DFT results

Crystal	System	Theory	Remark	Result
CO adsorbed on hydroxylated bixbyite In2O3(111), with 3.4 bridging OH per nm²	coverage 0.56 per nm², intact	r2SCAN+rVV10	not checked against measurements; at best metastable, as a reacted form is lower in r2SCAN+rVV10; a bond of the surface opens	adsorption energy (negative if bound) -0.51 eV
HexSH adsorbed on TiN(111), with a full layer of O in the places of the next N, and H on one O in three	coverage 0.62 per nm², intact	r2SCAN+rVV10	not checked against measurements; an idealized termination	adsorption energy (negative if bound) -1.00 eV
WCl5/WSi2(112) adsorption system (tetragonal phase, Si-terminated, 14.5 Si/nm² preadsorbed)	1.24 nm² cell	optB88-vdW//rev-vdW-DF2	the same calculation in rev-vdW-DF2 missed its lab check on clean surfaces; the search may have missed a lower arrangement of the layer	adsorption energy E_ads (negative = bound) -2.93 eV; ΔE_ads relative to the clean surface (positive = weaker adsorption) -0.04 eV
adsorbed TiI4 on the silicon-terminated (111) surface of C54-phase TiSi2 already bearing 17.6 titanium adatoms per square nanometer	1.36 nm² cell	r2SCAN+rVV10//rev-vdW-DF2	the same calculation in rev-vdW-DF2 missed its lab check on clean surfaces; an adsorbed state may be short-lived; it may split as it lands	adsorption energy E_ads (negative = bound) -6.71 eV
Si(OEt)4 adsorbed on bare MgO(100)	coverage 0.71 per nm², intact	r2SCAN+rVV10	not checked against measurements	adsorption energy (negative if bound) -2.18 eV
adsorption structure of SiF2 on bare, non-hydroxylated α-Al2O3(0001)	coverage 0.73 per nm², intact	ωB97M-V//r2SCAN+rVV10	not checked against measurements; partly dissociated, with a bond stretched by over 18%; at best metastable, as a reacted form is lower in r2SCAN+rVV10	adsorption energy (negative if bound) -1.90 eV
CF3COOH on the diamond (100) (2×1) reconstructed surface with each dimer atom capped by one H	coverage 0.99 per nm², intact	r2SCAN+rVV10	not checked against measurements	adsorption energy (negative if bound) -0.36 eV
H2 on Ir(111) with 5.8 preadsorbed I atoms per nm²	1.03 nm² cell	RPBE//rev-vdW-DF2	the same calculation in rev-vdW-DF2 missed its lab check on clean surfaces; an adsorbed state may be short-lived; only a state on top of the layer, and a chemisorbed one may have been missed	adsorption energy E_ads (negative = bound) 0.04 eV
trifluoroacetylacetone (enol) adsorbed on α-cristobalite SiO2(101) with 4.9 single silanols per nm²	coverage 0.61 per nm², intact	r2SCAN+rVV10	this method missed its lab check	adsorption energy (negative if bound) -0.91 eV
HfCp(NMe2)3 adsorbed on bare β-Mo2N(001)	coverage 0.69 per nm², intact	r2SCAN+rVV10	this method missed its lab check; the surface is metastable, as it has a lower form	adsorption energy (negative if bound) -3.23 eV
atomic F adsorbed on hydroxylated monoclinic HfO2(-111), with 2.3 terminal OH, 2.3 bridging OH and 2.3 H2O per nm²	coverage 0.76 per nm²	r2SCAN+rVV10	not checked against measurements	adsorption energy (negative if bound) -2.77 eV; adsorption energy referenced to half a gas-phase F2 molecule -1.90 eV
HNEtMe adsorbed on bare RuAl(110)	coverage 1.00 per nm², intact	rev-vdW-DF2	the same calculation in r2SCAN+rVV10 missed its lab check	adsorption energy (negative if bound) -1.34 eV
MeOH adsorbed on GaN(0001), with NH2 on three in four of the top Ga atoms and NH3 on the rest	coverage 0.95 per nm², intact	rev-vdW-DF2//r2SCAN+rVV10	not checked against measurements; the slab has an unscreened polarization field	adsorption energy (negative if bound) -0.38 eV
cymene adsorbed on Ru(10-11)	cymene: p-cymene	RPBE//rev-vdW-DF2	the same calculation in rev-vdW-DF2 missed its lab check	adsorption energy E_ads (negative = bound) -0.57 eV; formation energy with CH4(g) and H2(g) as reference states 9.43 eV
HCl on an initially clean (110) surface of NiAl	coverage 1.08 per nm², intact	vdW-DF2	the same calculation in r2SCAN+rVV10 missed its lab check	adsorption energy (negative if bound) -0.21 eV
EtOH adsorbed on β-Si3N4(0001) with 6.0 F and 6.0 NH per nm²	coverage 0.67 per nm², intact	ωB97M-V//r2SCAN+rVV10	not checked against measurements	adsorption energy (negative if bound) -0.58 eV
CH3NC(CH3)NCH2 on CsCl-type RuSi(110) terminated by both Ru and Si	-	optB88-vdW//rev-vdW-DF2	the same calculation in rev-vdW-DF2 missed its lab check	adsorption energy E_ads (negative = bound) -2.45 eV; formation energy taking CH4(g), NH3(g) and H2(g) as reference states 3.58 eV
NH2 adsorbed on bare monoclinic ZrO2(-111)	coverage 0.75 per nm², intact	r2SCAN+rVV10	not checked against measurements	adsorption energy (negative if bound) -1.25 eV
Co(0001) with adsorbed (CH3)3CNH2	-	rev-vdW-DF2	this method missed its lab check	adsorption energy E_ads (negative = bound) -1.14 eV; formation energy taking CH4(g), NH3(g) and H2(g) as reference states 1.46 eV
RuCp2 adsorbed on a free monolayer of MoS2	coverage 0.72 per nm², intact	RPBE-D3//r2SCAN+rVV10	not checked against measurements	adsorption energy (negative if bound) -0.46 eV
H2S on an initially clean (110) surface of GaAs	coverage 0.74 per nm², intact	ωB97M-V//r2SCAN+rVV10	the same calculation in r2SCAN+rVV10 missed its lab check	adsorption energy (negative if bound) -0.75 eV
AlMe2Cl adsorbed on Si0.5Ge0.5(100), with OH on each dimer's Si and H on its Ge, on alternate sides of the row	coverage 0.82 per nm², intact	HSE06-D3//r2SCAN+rVV10	not checked against measurements; one random arrangement of the alloy; counts from the monomer, though the vapour can be largely dimers	adsorption energy (negative if bound) -1.65 eV
Cl2 on hydroxylated rutile SnO2 (110) with 4.7 on-top OH and 4.7 bridging OH groups per nm²	coverage 0.78 per nm², intact	RPBE-D3//r2SCAN+rVV10	not checked against measurements; depends on the slab's thickness	adsorption energy (negative if bound) -0.33 eV
H2 on Mo(321) with 10.8 preadsorbed O atoms per nm²	1.11 nm² cell	optB88-vdW//rev-vdW-DF2	the same calculation in rev-vdW-DF2 missed its lab check on clean surfaces	adsorption energy E_ads (negative = bound) -0.42 eV